Formula; System; Method; Remark; Result
Y+Ta co-substituted Hf0.5Zr0.5O2 with the tetragonal P42/nmc structure (cation-site fractions: 6.25% Y, 6.25% Ta); 0% biaxial strain relative to the polar phase's (001) plane, lowest-energy orientation for this phase, one Hf14Zr14Y2Ta2O64 SQS cell; r2SCAN+rVV10; -; "effective coordination number (ECN) of Ta 4.9; mean bond distance of Ta to its bonded neighbours 1.956 angstrom; effective coordination number (ECN) of O 3.1; mean bond distance of O to its bonded neighbours 2.129 angstrom"
rutile TiO2 codoped with 1 Ba_Ti and 2 Ta_Ti per 16 f.u.; lowest-energy configuration found, zero stress, space group P1; r2SCAN+rVV10; "not checked against measurements; the rutile cell is partly reconstructed; the rutile cell can't hold a distortion that may lower it"; "ECN of Ta 5.8; maximum Ta displacement from the ideal position 0.16 angstrom; average Ba–ligand bond length 2.438 angstrom; shortest bond distance involving barium 2.372 angstrom; ECN of Ba 6.2; maximum Ba displacement from the ideal position 0.31 angstrom"
Pca2₁ ZrO2 with 6.25% Ta on cation sites and 3.12% N on anion sites; 0 GPa, Zr30Ta2O62N2 quasirandom supercell, single configuration; r2SCAN+rVV10; -; "effective coordination number (ECN) of Ta 6.4; mean bond distance of Ta to its bonded neighbours 2.057 angstrom; effective coordination number (ECN) of Zr 6.7; mean bond distance of Zr to its bonded neighbours 2.147 angstrom; effective coordination number (ECN) of O 3.4; mean bond distance of O to its bonded neighbours 2.140 angstrom"
orthorhombic Pbca (antipolar) HfO2 doped with Ta at a 12.5% cation-site fraction, charge balanced by cation vacancies at a 3.12% cation-site fraction; 0 GPa, Hf27Ta4O64 quasirandom supercell, single configuration; r2SCAN+rVV10; -; "effective coordination number (ECN) of Ta 6.4; mean bond distance of Ta to its bonded neighbours 2.037 angstrom; effective coordination number (ECN) of Hf 6.8; mean bond distance of Hf to its bonded neighbours 2.130 angstrom; effective coordination number (ECN) of O 3.3; mean bond distance of O to its bonded neighbours 2.113 angstrom"
perovskite KTaO3; (001) film at -3% biaxial strain, space group P4mm; r2SCAN+rVV10; "not checked against measurements; functionals give different space groups"; "ECN of Ta 5.5; maximum Ta displacement from the ideal position 0.19 angstrom; maximum O displacement from the ideal position 0.01 angstrom"
Hf0.5Zr0.5O2:(Gd,Ta) in the polar Pca2₁ phase, on 3.12% and 3.12% of cation sites respectively; 0 GPa, Hf15Zr15GdTaO64 quasirandom supercell, single configuration; r2SCAN+rVV10; -; "effective coordination number (ECN) of Ta 6.6; mean bond distance of Ta to its bonded neighbours 2.046 angstrom; effective coordination number (ECN) of O 3.4; mean bond distance of O to its bonded neighbours 2.137 angstrom"
tantalum- and nitrogen-doped tetragonal Hf0.5Zr0.5O2 (space group P42/nmc) with Ta on 3.12% of the cation sites and N on 1.56% of the anion sites; 0 GPa, Zr16Hf15TaO63N quasirandom supercell, single configuration; r2SCAN+rVV10; -; "effective coordination number (ECN) of Ta 4.6; mean bond distance of Ta to its bonded neighbours 1.958 angstrom; effective coordination number (ECN) of Hf 6.6; mean bond distance of Hf to its bonded neighbours 2.137 angstrom; effective coordination number (ECN) of Zr 6.7; mean bond distance of Zr to its bonded neighbours 2.156 angstrom"
Hf0.5Zr0.5O2:Ga,Ta (6.25 and 6.25 cat%, respectively) in the monoclinic P21/c phase; 0 GPa, Hf14Zr14Ga2Ta2O64 quasirandom supercell, single configuration; r2SCAN+rVV10; -; "effective coordination number (ECN) of Ta 6.6; mean bond distance of Ta to its bonded neighbours 2.039 angstrom; effective coordination number (ECN) of O 3.4; mean bond distance of O to its bonded neighbours 2.116 angstrom"
antipolar orthorhombic Pbca Hf0.5Zr0.5O2 with cation fractions of 12.5% scandium and 12.5% tantalum; 0 GPa, Hf12Zr12Sc4Ta4O64 quasirandom supercell, single configuration; r2SCAN+rVV10; -; "effective coordination number (ECN) of Ta 6.7; mean bond distance of Ta to its bonded neighbours 2.047 angstrom; effective coordination number (ECN) of O 3.4; mean bond distance of O to its bonded neighbours 2.123 angstrom"
Hf0.5Zr0.5O2:(In,Ta) in the polar Pca2₁ phase, on 3.12% and 3.12% of cation sites respectively; 0 GPa, Hf15Zr15InTaO64 quasirandom supercell, single configuration; r2SCAN+rVV10; -; "effective coordination number (ECN) of Ta 6.6; mean bond distance of Ta to its bonded neighbours 2.046 angstrom; effective coordination number (ECN) of O 3.4; mean bond distance of O to its bonded neighbours 2.135 angstrom"
lutetium and tantalum co-doped o-Hf0.5Zr0.5O2 (Pbcn), dopant contents 3.12% Lu and 3.12% Ta of cation sites; 0 GPa, Hf15Zr15LuTaO64 quasirandom supercell, single configuration; r2SCAN+rVV10; -; "effective coordination number (ECN) of Ta 5.8; mean bond distance of Ta to its bonded neighbours 1.988 angstrom; effective coordination number (ECN) of O 2.9; mean bond distance of O to its bonded neighbours 2.086 angstrom"
scandium and tantalum co-doped o-Hf0.5Zr0.5O2 (Pbcn), dopant contents 6.25% Sc and 6.25% Ta of cation sites; 0 GPa, Hf14Zr14Sc2Ta2O64 quasirandom supercell, single configuration; r2SCAN+rVV10; -; "effective coordination number (ECN) of Ta 5.7; mean bond distance of Ta to its bonded neighbours 1.985 angstrom; effective coordination number (ECN) of O 2.9; mean bond distance of O to its bonded neighbours 2.079 angstrom"
polar orthorhombic (Pca21) Hf0.5Zr0.5O2 with Ga on 12.5% of the cation sites and Ta on 12.5% of the cation sites; stress-free, one quasi-random Hf12Zr12Ga4Ta4O64 cell; r2SCAN+rVV10; -; "effective coordination number (ECN) of Ta 6.3; mean bond distance of Ta to its bonded neighbours 2.031 angstrom; effective coordination number (ECN) of O 3.2; mean bond distance of O to its bonded neighbours 2.095 angstrom"
antipolar orthorhombic Pbca Hf0.5Zr0.5O2 with cation fractions of 12.5% indium and 12.5% tantalum; 0 GPa, Hf12Zr12In4Ta4O64 quasirandom supercell, single configuration; r2SCAN+rVV10; -; "effective coordination number (ECN) of Ta 6.7; mean bond distance of Ta to its bonded neighbours 2.047 angstrom; effective coordination number (ECN) of O 3.4; mean bond distance of O to its bonded neighbours 2.129 angstrom"
tetragonal (P42/nmc) ZrO2 with Ta on 12.5% of the cation sites and compensating vacancies on 3.12% of the cation sites; stress-free, one quasi-random Zr27Ta4O64 cell; r2SCAN+rVV10; the tetragonal cell is distorted, and is tetragonal only on average; "effective coordination number (ECN) of Ta 5.7; mean bond distance of Ta to its bonded neighbours 1.988 angstrom; effective coordination number (ECN) of Zr 6.6; mean bond distance of Zr to its bonded neighbours 2.149 angstrom; effective coordination number (ECN) of O 3.1; mean bond distance of O to its bonded neighbours 2.123 angstrom"
tetragonal (P42/nmc) Hf0.5Zr0.5O2 with Al on 6.25% of the cation sites and Ta on 6.25% of the cation sites; clamped to the polar phase's (001) plane at +2% biaxial strain, in its own lowest orientation, one quasi-random Hf14Zr14Al2Ta2O64 cell; r2SCAN+rVV10; the tetragonal cell is distorted, and is tetragonal only on average; "effective coordination number (ECN) of Ta 5.6; mean bond distance of Ta to its bonded neighbours 1.997 angstrom; effective coordination number (ECN) of O 2.9; mean bond distance of O to its bonded neighbours 2.088 angstrom"
Y+Ta co-substituted Hf0.5Zr0.5O2 with the tetragonal P42/nmc structure (cation-site fractions: 3.12% Y, 3.12% Ta); 0 GPa, Hf15Zr15YTaO64 quasirandom supercell, single configuration; r2SCAN+rVV10; -; "effective coordination number (ECN) of Ta 4.5; mean bond distance of Ta to its bonded neighbours 1.942 angstrom; effective coordination number (ECN) of O 3.3; mean bond distance of O to its bonded neighbours 2.142 angstrom"